Calculated properties

Q: What does DD-RSH-CAM give for CsRb2Mg12As9 (Cmmm)?
A: The calculated band-gap energy is 2.0 eV.

Q: What does DFT (r2SCAN) give for a (010) film of AgIn5 (around 13 Å in thickness)?
A: The calculated band-gap energy is 0.0 eV.

Task: estimate the HISS result for Ru4PdSi5 (P4/mmm).
Answer: calculated band-gap energy 0.0 eV

Task: estimate the hybrid DFT (HSE06) result for the MoRh2(0 0 1) surface (Pnma) (4.1 Å slab).
Answer: calculated band-gap energy 0.0 eV
In experiments on bulk MoRh2 (ε, hexagonal, P63/mmc), the band gap is 0 eV (a metal, no gap).

Q: What does hybrid DFT (HSE06) give for the Ni7Al3(0 1 0) surface (C2/m) (7.3 Å slab)?
A: The calculated band-gap energy is 0.0 eV.

Task: estimate the DFT (PBEsol) result for La3YSb3Bi (Immm).
Answer: calculated band-gap energy 0.0 eV

Q: What does DFT (r2SCAN) give for a (001) film of InSn2 (around 7 Å in thickness)?
A: The calculated band-gap energy is 0.0 eV.

Q: What does hybrid DFT (HSE06) give for La4InGa3O12 (P-1)?
A: The calculated band-gap energy is 5.1 eV.

Q: What does hybrid DFT (HSE06) give for the In2NAs(1 1 0) surface (Pmc21) (6.7 Å slab)?
A: The calculated band-gap energy is 1.4 eV.

Task: estimate the TASK result for a (100) film of IrCu (about 11 Å thick ({111} on the underlying cubic axes), with Al for the outermost Cu).
Answer: calculated band-gap energy 0.0 eV

Q: What does hybrid DFT (HSE06) give for the HfZrBi(0 0 1) surface (Pnma) (14.2 Å slab)?
A: The calculated band-gap energy is 0.0 eV.

Task: estimate the DFT (r2SCAN) result for GaAl3BAs5 (Imm2).
Answer: calculated band-gap energy 1.0 eV

Q: What does PBEsol+DMFT give for TaMo6 (R-3)?
A: The calculated band-gap energy is 0.0 eV.

Task: estimate the DFT (LDA) result for TaNb2WMo4 (P2/m).
Answer: calculated band-gap energy 0.0 eV

Task: estimate the DFT (PBEsol) result for CuInSe2 (I-42m).
Answer: calculated band-gap energy 1.1 eV
When CuInSe2 (phase not stated) is measured, the band gap is 1.04 eV (bulk material).

Task: estimate the HISS+SOC result for a sheet of Sb4S2SeTe3 (Cm) (1-layer-thick film).
Answer: calculated band-gap energy 1.2 eV